Calculated properties

Si(001)-(2×1) with all other surface sites capped by Cl, reaction H2S(g) → SH* + H* (dissociative adsorption) at the two atoms of one dimer (bare Si and bare Si), surface cell area 2.36 nm² by transition-state theory on r²SCAN+rVV10 (remark: this method missed its lab check on barriers) => log10 of the rate coefficient in s⁻¹ for crossing the barrier out of the adsorbed state at 400 °C 11.5, log10 of the rate coefficient in s⁻¹ for crossing the barrier out of the adsorbed state at 600 °C 11.8, log10 of the rate coefficient in s⁻¹ for crossing the barrier out of the adsorbed state at 800 °C 12.0, log10 of the rate coefficient in s⁻¹ for crossing the barrier out of the adsorbed state at 1000 °C 12.1